Simulation summary

baddeleyite (zirconium dioxide), Ni dopant on a Zr site, charge +1, spin 1/2, about C1 symmetry, nucleus: O with 1 Ni at 1.93 Å and 2 Zr at 2.42 to 2.47 Å, with the most spin / HSE06 hybrid DFT (remark: a lower, rearranged state exists) / atomic p spin population ρp (PAW sphere) 0.742 electrons